Calculated properties

compound; symmetry; case; method; result
C4 Hf1 Mo1 Si2; P3m1; under biaxial strain of -2% in the (0001) plane; SOGGA11; "E_strain 13.35 meV/atom; average of the two in-plane principal stresses (tension taken as positive) -8.678 GPa"
B3As2Sb; Imm2; +3% uniaxial strain along [010], other dimensions held; PBEsol; "E_strain 11.36 meV/atom; uniaxial stress (tension positive) 7.920 GPa"
α-tantalum hemicarbide; P3̄m1; under biaxial strain of +1.6% in the (112̄0) plane; MACE-MPA-0 (machine-learned potential); "E_strain 11.87 meV/atom; average of the two in-plane principal stresses (tension taken as positive) 8.326 GPa"
Ge3 Se1 Sn1 Te3; Pm; (001) plane strained biaxially by -1.5%, remaining dimensions unchanged; r2SCAN+rVV10; "E_strain 3.346 meV/atom; average of the two in-plane principal stresses (tension taken as positive) -1.296 GPa"
Al1 Ga1 In2 P4; Cm; under biaxial strain of -2.4% in the (100) plane; LDA; "E_strain 14.32 meV/atom; average of the two in-plane principal stresses (tension taken as positive) -4.287 GPa"
Ga4In2PSb5; P3m1; +1.2% biaxial strain in the (11-20) plane; r²SCAN; "E_strain 2.665 meV/atom; average of the two in-plane principal stresses (tension taken as positive) 1.240 GPa"
Cd1 S2 Zn1; P3m1; under biaxial strain of -1% in the (0001) plane; r²SCAN; "E_strain 1.737 meV/atom; average of the two in-plane principal stresses (tension taken as positive) -1.136 GPa"
Al2GaB2P5; Cm; +4.5% uniaxial strain along [010]; vdW-DF3-opt1; "E_strain 16.30 meV/atom; uniaxial stress (tension positive) 6.837 GPa"
LaZnPO; R-3m; -1.5% uniaxial strain along [11-20]; MACE-MPA-0 (machine-learned potential); "E_strain 1.630 meV/atom; uniaxial stress (tension positive) -1.875 GPa"
zinc-blende ZnO; -; -2.4% uniaxial strain parallel to [001]; r²SCAN; "E_strain 1.129 meV/atom; uniaxial stress (tension positive) -1.215 GPa"
Co2 P2 Zr1; P3̄m1; +1% uniaxial strain parallel to [112̄0]; MACE-MPA-0 (machine-learned potential); "E_strain 0.672 meV/atom; uniaxial stress (tension positive) 1.537 GPa"
vacancy-ordered double perovskite rubidium hexachlorostannate; -; +2% uniaxial strain parallel to [001]; r²SCAN; "E_strain 0.542 meV/atom; uniaxial stress (tension positive) 0.302 GPa"